Computed values

DFT-HSE06 predicts that interstitial C in β-silicon nitride (charge +1, spin 1/2, about C1 symmetry, nucleus: Si with 4 N at 1.71 to 1.91 Å, 2.76 Å from the atom with the most spin) (remark: the isotropic part lacks core polarization) has a ²⁹Si principal hyperfine coupling constant (smallest in magnitude) of -51.7 MHz, a ²⁹Si principal hyperfine coupling constant (intermediate in magnitude) of -52.3 MHz and a largest-magnitude principal value of the ²⁹Si hyperfine tensor of -63.7 MHz.

DFT-HSE06 gives substitutional As complexed with substitutional Zn in diamond cubic silicon (charge +1, spin 1, about C3v symmetry, nucleus: Si with 4 Si at 2.33 to 2.36 Å, 3.86 Å from the atom with the most spin, mean of 3 alike) (remark: the ground state is unsure; probably depends on the cell's size; the isotropic part lacks core polarization) a ²⁹Si principal hyperfine coupling constant (smallest in magnitude) of 1.32 MHz, a ²⁹Si principal hyperfine coupling constant (intermediate in magnitude) of 3.43 MHz and a largest-magnitude principal value of the ²⁹Si hyperfine tensor of 4.38 MHz.